With MACE-MPA-0 (machine-learned potential), we obtain for Ca1 Ge1 O6 Se1 in P312 a bulk modulus of 114 GPa. Calculations on a neutral chromium vacancy in manganese chromium sulfide (MnCr2S4) in P-1 (28-atom cell, from the pure elements) with PBEsol yield a defect formation energy of 1.85 eV. With PBEsol, we obtain for an antimony dopant on a tungsten site in tantalum tungsten nitride (Ta2WN3) in P3 (1 in 6) (remark: doubtful) a substitution energy of 3.17 eV. With PBEsol, we obtain for a neutral gallium vacancy (site 2 of 4) in indium gallium phosphide (InGa4P5) in R3m (30-atom cell) (remark: doubtful: the moment doesn't fit the electron count, so bands are partly filled on this k-mesh) a net spin moment of the cell of 0.563 μB and a largest spin moment on one atom of 0.117 μB. Calculations on a neutral Ba vacancy (next to 3 Rh) in Ba8Rh3Ag in R-3m (24-atom cell) with r2SCAN yield a density of states within about 0.4 eV of the Fermi level of 0.657 states/eV per atom. With AM05, we obtain for L12 TiIr3 in Pm-3m a density of states within about 0.4 eV of the Fermi level of 0.734 states/eV per atom. Calculations on a gallium dopant on a silicon site (site 5 of 5) in Ca1 O5 Si2 in P-1 (1 in 8) with r2SCAN yield a net spin moment of the cell of 1 μB and a largest spin moment on one atom of 0.508 μB. With r2SCAN, we obtain for a (100) film of VGeSb (about 7 Å thick (on the ordered crystal's own axes), with Nb for the outermost V) a net moment of 0.23 μB per atom. With PET-OMAD-S (machine-learned potential), we obtain for barium platinum phosphide (Ba4PtP) in C2/c (remark: without LO-TO splitting) a top optical phonon of 205 cm⁻¹. With r2SCAN+SOC, we obtain for a gallium dopant on an indium site in zirconium indium carbide (Zr3InC) in Cmcm (1 in 6) a substitution energy of -0.33 eV. Calculations on the Ba-Sr-Ag-Zn compound BaSrAg2Zn2 in P-3m1 with r2SCAN yield a density of states within about 0.2 eV of the Fermi level of 0.609 states/eV per atom. With HSEsol, we obtain for the (311) face of Ir-Sn compound IrSn2 in Fm-3m (3.8 Å film) a calculated band gap of 0.00 eV. Experiment gives bulk IrSn2 (Fm-3m) a band gap of 0 eV (a metal, no gap).